Simulation summary

Within DFT (PBEsol), ordered Ba₃Si₀.₅Ge₀.₅O₅ [#121] (under biaxial strain of -1% in the (110) plane) is found to have an average electron effective mass of 0.51 m0.

BiO₈Si₂Ta [#119] was studied in DFT (PBE), where its average electron effective mass equals 1.26 m0.

Pb2HfTiS6 [Pmm2] (at 6 GPa) was studied in DFT (r2SCAN) (remark: doubtful), where its average electron effective mass equals 0.45 m0.

ordered Cd₀.₂₅Mg₀.₂₅Zn₀.₅Se [#111] (under biaxial strain of +2.4% in the (110) plane) was studied in DFT (PBE), where its average electron effective mass equals 0.10 m0.

ordered In₀.₅Al₀.₅N [#156] (-1.5% axial strain in the [0001] direction) was studied in DFT (r2SCAN), where its average electron effective mass equals 0.18 m0.

Within DFT (PBEsol), delafossite AgInO₂ (remark: doubtful: the gap is so narrow that the bands may be inverted) is found to have an average electron effective mass of 0.30 m0.

LiNO3 [R3m] was studied in r2SCAN+D3(BJ) (remark: doubtful), where its average electron effective mass equals 2.42 m0.

Within DFT (PBEsol), magnesium metagermanate [#12] (under biaxial strain of -2% in the (001) plane) is found to have an average electron effective mass of 0.34 m0.

ordered Ge₀.₅Si₀.₅O₂ [#20] was studied in DFT (PBE), where its average electron effective mass equals 0.63 m0.

Al₂B₂BaO₇ [#155] (+3% (0001) biaxial strain, out-of-plane dimension fixed) was studied in DFT (PBEsol), where its average electron effective mass equals 0.53 m0.

Within DFT (r2SCAN), As₂GeOSi [#9] is found to have an average electron effective mass of 0.36 m0.

Within DFT-LDA, demicheleite-(Cl) (bismuth thiochloride) [#62] (-3% axial strain in the [010] direction) is found to have an average electron effective mass of 0.86 m0.